Computed values

Task: estimate the r²SCAN result for L12 LuPd₃.
Answer: E_form -0.9 eV per atom

Task: estimate the r²SCAN+rVV10 result for CaIn₂Bi₃ [C2/c, monoclinic].
Answer: E_form -0.3 eV per atom

Q: What does r²SCAN give for Sr₂Pt₄AuGe₃ [P4̄m2, tetragonal]?
A: The E_form is -0.8 eV per atom.

Task: estimate the r²SCAN result for Fe7C3 [P63mc].
Answer: E_form 0.2 eV per atom

Task: estimate the r²SCAN+rVV10 result for Ag(NH3)Br [P21/m].
Answer: E_form -0.4 eV per atom

Q: What does r²SCAN give for Ti₂PdAu [P4/mmm, tetragonal]?
A: The E_form is -0.5 eV per atom.

Task: estimate the r²SCAN result for Hf₃Rh₄Ge₂Si₂ [Immm, orthorhombic].
Answer: E_form -1.0 eV per atom

Q: What does r²SCAN give for Cu₂P [Fm3̄m, cubic]?
A: The E_form is -0.1 eV per atom.

Q: What does r²SCAN+rVV10 give for CsRbTl₂Cl₈ [I4̄, tetragonal]?
A: The E_form is -1.4 eV per atom.

Task: estimate the r²SCAN result for Cs₃KCd₂Pb₂ [Pm, monoclinic].
Answer: E_form -0.3 eV per atom

Task: estimate the r²SCAN result for CoPt6Zn5 [Immm].
Answer: E_form -0.5 eV per atom

Q: What does r²SCAN+U give for CaNi₂O₄ [Pnma, orthorhombic]?
A: The E_form is -1.7 eV per atom.